One N2 molecule in Y2O3 (amorphous) (at one cell's bottleneck, in a ring of 4 Y and 4 O atoms, centred 1.33 Å from the nearest atom of the undisturbed glass, closest contact N to O 2.00 Å, at the transition state) was studied in r2SCAN+rVV10 (remark: a learned potential made the glass; bonds of the glass change; the gas is partly an ion, which semilocal DFT favours; a lower path may be missing), where its highest harmonic vibrational wavenumber of the guest in the rigid glass equals 2220 cm⁻¹, its harmonic vibrational frequency of the guest's 2nd highest mode with the glass atoms frozen equals 490 cm⁻¹, its 3rd largest harmonic wavenumber of the guest species with the host immobilized equals 350 cm⁻¹, its guest harm. vib. freq. (4th highest, glass fixed) equals 300 cm⁻¹ and its guest harm. vib. freq. (5th highest, glass fixed) equals 270 cm⁻¹.
The Sb vacancy at the Al core of the 30° Shockley partial in AlSb (F-43m) (Burgers vector 1/6⟨112⟩, line along ⟨110⟩, glide plane (111), core structure: glide set, with its core atoms paired along the line, one defect per 17.5 Å of line) was studied in r²SCAN (remark: this method missed its lab check in Si), where its E_b to the dislocation (q = 0, E_b > 0 attractive) equals 1.04 eV.
a shorted capacitor of polar (Pca21) Hf0.5Zr0.5O2 (001) on Ti-ended TiN(111) and under Al(111) (8 cation planes thick, ordered alloy, rock-salt TiN and fcc Al strained to fit the film, abrupt single-domain model, polarization counted from cubic fluorite, polarized away from the top interface) was studied in r2SCAN+rVV10 (remark: not checked against measurements; the top electrode is strained by up to 6.9%; an electrode reconstructed; the film became distorted at an interface), where its out-of-plane electric field E_film (negative if opposed to the polarization P) equals -5.3 MV/cm.
Within PBEsol on r2SCAN geometries, Bi migration by the vacancy mechanism in W2C (P-31m) (on W's site, paired with a vacancy of W) (remark: the same calculation in r2SCAN missed its lab check) is found to have a diffusion activation energy at constant vacancy concentration of 2.09 eV.
an O vacancy near the interface of amorphous La2O3 on amorphous SiO2 (3.1 Å into the amorphous La2O3 from interface 1, at a site bonded to 4 La) was studied in HSE (remark: one site in one model), where its net magnetic moment (spin only) in charge state 0 equals 0.00 Bohr magnetons, its closest La–La distance across the vacancy at charge 0 equals 3.88 Å and its highest Hirshfeld atomic spin density, on La, q = 0 equals -0.20 Bohr magnetons.
Nb substituting for Si (NbSi) in zinc-blende SiGe (F-43m, #216) (an ordered alloy, charge 0, spin 1/2, about D2d symmetry, nucleus: Si with 4 Ge at 2.39 to 2.40 Å, 7.85 Å from the atom with the most spin, mean of 8 alike) was studied in HSE, where its Voronoi spin population of the atom equals 0.000 electrons.
Within BEEF-vdW on rev-vdW-DF2 geometries, an ordered monolayer of the thiol C6H6S (R-SH → RS* + ½ H2, R = phenyl) on clean titanium (0001) surface (remark: not checked against measurements; r2SCAN+rVV10's magnetism here may be an artefact; a small difference, which magnifies errors; at one density or more, a ring has leant over, and binds through its carbons; at one density or more, without spin, though the layer may be magnetic; at one density or more, a packing with broken molecules is lower, so the layer may not last) is found to have an energy change per molecule added on taking the packing density from 3.85 to 4.49 per nm² (negative if energy is released) of -0.1 eV.
The Fe-Be pair (FeGa–BeGa) in β-gallium(III) oxide (C2/m, #12) (lowest-energy configuration for each charge state) was studied in HSE (remark: not checked against measurements), where its relaxation volume in charge state +1 with the Fermi level at the valence band maximum equals -8.6 Å^3 and its relaxation volume of the defect with charge +1, electron chemical potential at the CBM equals -1.2 Å^3.